* substrate-free Hf0.5Zr0.5O2 film with a thickness of 6 cation layers, cut parallel to the (101) plane of the polar Pca21 crystal, 3 H2O adsorbed per side and 1 H⁺ moved to the negative side from the positive side for every 37 Å², alternately stacked Hf and Zr planes, polar direction parallel to c: r2SCAN+rVV10 (remark: not checked against measurements) average bond length of OH coordinated to 3 cations on the positively polarized surface 2.25 Å, mean net charge from Bader analysis of OH with 3 cation neighbours on the polarisation's positive face -0.67 e
* a free-standing (101) film of 3 cation layers cut from tetragonal (P42/nmc) HfO2, indexed on a 3.6 × 3.6 × 5.2 Å cell, with 4 H2O taken up on each face per 45 Å² cell: r2SCAN+rVV10 (remark: not checked against measurements; it may have no barrier to the lower form; only metastable) mean cation–OH bond distance for 3-fold coordinated OH at the surface 2.35 Å, ⟨q_Bader⟩ of μ_3-OH at the surface -0.71 e, avg. M–H2O bond length (surface H2O, bound to 1 cation) 2.42 Å, mean QTAIM charge of surface H2O with 1 nearest-neighbour cation -0.02 e